(0001) surface of α-quartz SiO2 bearing 9.7 geminal silanols per nm², band of the O-H stretch of hydrogen-bonded OH bonded to Hf and Si (one mode per cell) at the reacting site after the step O-H* + HfCl4 → O-HfCl3* + HCl, 1.4 nm² cell | r²SCAN+rVV10 (remark: such values missed their lab check in r2SCAN+rVV10; the product may have lower forms) | harmonic frequency: 3271 cm^-1 | harmonic vibrational frequency upon H-to-D isotopic substitution: 2386 cm^-1
Re at the coincidence-site interface formed by Mo(110) and wurtzite-type AlN(000-1) with N termination, one solute atom per 0.84 nm², matched at 6:5 surface cells, rotated by 19.5°, AlN strained by 1.4% and -0.6% | DFT-r2SCAN (remark: not checked against measurements; an idealized interface, with no sites tried inside the AlN) | surface segregation energy E_seg^surf relative to substitution in bulk Mo, solute on the Mo fracture surface (negative if bound): 0.00 eV
Mo in Im-3m, Ta-N pair (Ta on Mo's site and interstitial N), 108-site supercell, 2.19 Å apart, sharing 4 host neighbours, N beside 5 Mo | RPBE on rescaled r²SCAN geometries (remark: not checked against measurements) | binding energy Eb (positive values indicate an attractive interaction): 0.233 eV
amorphous In-Ga-Zn oxide (In:Ga:Zn = 2:3:1), O atom (of a hydroxyl; neighbours Ga at 1.89 Å (which has 4 O), Ga at 2.11 Å (5 O); H at 0.971 Å; 0.97 Å from the defect) at interstitial H (charge +1; as a hydroxyl; nearest metals Ga at 2.4 Å, Ga at 2.5 Å, Ga at 3.2 Å, Ga at 3.2 Å and In at 3.5 Å), 1 eV broadening, energy scale calibrated to ZnO's measured peak | r²SCAN with half a core hole (remark: not checked against measurements; a learned potential made the glass; includes a lasting rearrangement of the glass) | σ_peak (O K-edge absorption, 1st of 2 peaks): 1.41 Mb | cross section at the 2nd of 2 maxima in the O K-edge NEXAFS: 1.39 Mb
substitutional Sc at the Ni site 5.0 Å below the Ni/Si-terminated NiSi(010) surface, axes b < a < c | rev-vdW-DF2 | signed vertical distance of Sc above the clean slab's top atoms: -4.84 Å | off-center displacement of Sc: 0.32 Å | d_min(Sc–Si): 2.52 Å | d_min(Sc–Ni): 2.61 Å | AIM atomic charge q_Sc: 1.26 e | max. host atom displacement: 0.42 Å
In-Zn-O in the amorphous phase (In:Zn at. ratio 2:1), In atom (bonded to 5 O at 2.02 to 2.30 Å), defect-free, quenched sample 7 | LAK on r²SCAN geometries (remark: such values missed their lab check, which had only other elements; a learned potential made the glass) | quadrupole coupling constant C_Q of ¹¹⁵In: -211 MHz
N on O's site with added H near the interface of amorphous SiO2 on β-Ga2O3(-201), 3.1 Å into the β-Ga2O3 from interface 1 | HISS (remark: one site in one model; shallow levels aren't counted; the passivant doesn't stay bonded at the defect) | lowest-formation-energy charge state, EF at VBM of β-Ga2O3: 2 e | stable defect charge with Fermi energy at the conduction band bottom of β-Ga2O3: 0.00 e
free-standing HfO2 slab (parent phase: polar orthorhombic Pca21, orientation: (101), cation layers: 8), polar axis c, with 3 HCl taken up on each face per 36 Å² cell | LDA on r²SCAN+rVV10 geometries (remark: not checked against measurements; it may have no barrier to the lower form; sensitive to the arrangement of H; only metastable) | vacuum level offset ΔE_vac (positive polar face minus negative polar face): -0.54 eV
AlEt3 adsorbed on fluorinated anatase TiO2(101), with 5.2 terminal F and 5.2 bridging F per nm², coverage 0.86 per nm², intact | r²SCAN+rVV10 (remark: the gap nearly closes, so it's sensitive to the cell and method; at best metastable, as a reacted form is lower in r2SCAN+rVV10) | E_ads,nl (nonlocal dispersion part of the adsorption energy): -0.49 eV
amorphous In-Ga-Zn oxide (In:Ga:Zn = 4:1:1), Zn atom (neighbours O at 1.88, 2.00 and 2.06 Å; H at 1.62 Å; nearest metal In at 3.02 Å; 1.62 Å from the defect) at an O vacancy holding one H (charge -1; as H on metal; the missing O was bonded to 3 In and 1 Zn; nearest metals In at 1.9 Å, Zn at 2.2 Å, In at 2.3 Å, In at 2.5 Å and Ga at 3.2 Å) | LAK on r²SCAN geometries (remark: such values missed their lab check; a learned potential made the glass; it may ionize in a larger cell; metals trap two of the electrons, and in HSE06 such forms are almost never as stable as charge +1) | nuclear quadrupole coupling constant C_Q of ⁶⁷Zn: -21.1 MHz | quadrupolar asymmetry parameter ηQ: 0.83
3C-SiC in F-43m, phosphorus-for-silicon substitution complexed with a carbon-site vacancy, 3C polytype, charge 0, spin 1/2, about Cs symmetry, nucleus: Si with 4 C at 1.88 to 1.89 Å, 3.05 Å from the atom with the most spin, mean of 2 alike | DFT-HSE06 (remark: the isotropic part lacks core polarization) | eigenvalue of A(²⁹Si) closest to zero: -17.6 MHz | middle principal silicon-29 HFC value by magnitude: -18.1 MHz | silicon-29 hyperfine interaction along the principal axis of strongest coupling: -22.8 MHz
the gas-phase addition WO2Cl2 + SiH3N(CH3)2 → WO(N(CH3)2)(SiH3O)Cl2 | transition-state theory with Eckart tunneling on r²SCAN-D4//ωB97X-D3(BJ) (remark: not checked against measurements; overstated, as the saddle lies below the reactants; may be far slower at low pressure) | log10 k_HPL at 100 °C (k in cm³/molecule/s): -14.8 | log10 k_HPL at 200 °C (k in cm³/molecule/s): -15.1 | log10 k_HPL at 300 °C (k in cm³/molecule/s): -15.4 | log10 k_HPL at 400 °C (k in cm³/molecule/s): -15.5
Ru(acac)3 adsorbed on Al-terminated RuAl(100) precovered with 11.2 H per nm², 1.61 nm² cell, acac: acetylacetonate | rev-vdW-DF2 (remark: this method missed its lab check on clean surfaces) | adsorption energy (negative values indicate binding): -5.05 eV | change in adsorption energy relative to the clean surface (positive = weaker binding): -1.57 eV
GaP, potassium-for-gallium substitution | r²SCAN with HSE06 band edges | trap level Et − Ev (2-/-): 1.30 eV | trap depth Ec − Et (2-/-): 0.96 eV
diamond(100)(2×1) with each dimer atom capped by one H, etch step (*C)2(*CH)CH + H(g) → (*C)(*CH)CH2 + *C• (H• breaking the C-C back bond), 1.01 nm² cell | transition-state theory on rev-vdW-DF2//r²SCAN+rVV10 (remark: r2SCAN+rVV10 missed its lab check on barriers; semilocal DFT tends to lower or remove radicals' barriers) | base-10 logarithm of the forward rate per unoccupied site in s⁻¹, from the gas at 1 Torr, 25 °C: -19.4 | base-10 logarithm of the forward rate per unoccupied site in s⁻¹, from the gas at 1 Torr, 250 °C: -9.0 | base-10 logarithm of the forward rate per unoccupied site in s⁻¹, from the gas at 1 Torr, 600 °C: -3.4 | log10 of the rate constant (s⁻¹) from the adsorbed state at 25 °C: -14.7
NbN in P-6m2, bismuth-for-niobium substitution | DFT-r2SCAN (remark: not checked against measurements) | solution energy of Bi relative to bulk Bi and bulk Nb: 6.96 eV
SiF3-CF3 dissolved in water, before any attack on the bond shown by the dash | B3LYP-D4/C-PCM | Si–C(leaving group) distance: 1.914 Å
reaction 2 Cu(P(CH3)3)(acac)(g) → Cu(s) + Cu(acac)2(g) + 2 P(CH3)3(g), acac: acetylacetonate | optB88-vdW//rev-vdW-DF2 (remark: this method missed its lab check, putting depositions too far uphill) | electronic energy of reaction: 0.55 eV | ΔG at 200 °C with each gas at 1 bar: -0.06 eV | ΔG at 300 °C with each gas at 1 bar: -0.17 eV | ΔG at 400 °C with each gas at 1 bar: -0.28 eV
Ga vacancy decorated with H near the interface of a SiO2 overlayer on the polar faces of GaN, 3.3 Å into the GaN from interface 1, the Ga face, (0001), of GaN against SiO2 | DFT-HSE06 (remark: one site in one model; the defect moves or rebonds away from this site) | spin-only total magnetic moment of the supercell, charge state +4: 0.00 Bohr magnetons | d(H–N), shortest bond of the H atom, q = +4: 1.016 Å | Q(H) from IAO analysis, charge state +4: 0.28 e
Si(110), with one H on each top Si atom, Cl atom (bonded to Si of the surface) of reacted ClF3 (split into Cl (on Si) and 3 × F (on Si)), coverage 0.80 per nm² | r²SCAN ΔSCF on r²SCAN+rVV10 geometries (remark: other products may be lower) | Cl 2p3/2 core ionization energy (relative to the vacuum level of the surface with no adsorbate, calibrated using one experimental peak): 203.72 eV
amorphous InGaZnO4 generated with a cooling rate of 3 K/ps, O atom (bonded to 3 In and 1 Zn; 3.45 Å from the defect) at an O vacancy holding one H (charge +1; as H on metal; the missing O was bonded to 1 In, 1 Ga and 1 Zn; nearest metals Zn at 1.8 Å, In at 2.0 Å, Ga at 2.5 Å, Ga at 3.3 Å and In at 3.7 Å) | DFT-r2SCAN (remark: such values missed their lab check; a learned potential made the glass) | NQCC C_Q for ¹⁷O: 2.24 MHz | quadrupolar asymmetry parameter ηQ: 0.81
transition state of the gas-phase ligand exchange Pt(acac)2 + BCl3 → Pt(acac)Cl + BCl2OC(CH3)(CHC(CH3)(O)), singlet path, step 2 of 2; acac: acetylacetonate | ωB97X-D3(BJ) | magnitude of the imaginary wavenumber: 37 cm^-1 | Σq_Hirshfeld (atoms of reactant 1): 0.27 e
ZnS (wurtzite), Cd content 8.33% of cation sites, stress-free, one quasi-random Zn44Cd4S48 cell, uniform polarization reversal through the layered hexagonal structure | DFT (LDA) (remark: not checked against measurements) | energy barrier for polarization reversal: 346.6 meV per formula unit | energy of the polarization-reversed state with respect to the starting state, for a fixed dopant arrangement: 0.0 meV per formula unit | spontaneous polarization Ps (half the switched charge along c): 65.0 μC/cm²
wurtzite AlN in P63mc, S on N's site, charge 0, spin 1/2, about Cs symmetry, nucleus: Al with 3 N at 1.88 to 1.89 Å and 1 S at 2.31 Å, with the most spin | DD-PBE0 on HSE06 geometries (remark: the isotropic part lacks core polarization) | isotropic component of the aluminum-27 hyperfine interaction: 225 MHz | b(²⁷Al) = (A∥ − A_iso)/2: 28.5 MHz